Formula	Symmetry	Method	Remark	Mixing energy relative to TiB2 and VB2 in the P6/mmm structure [meV per atom]
TiV2B6	R-3m, no. 166	LAK	doubtful: it includes the strain energy of another functional's geometry	7.979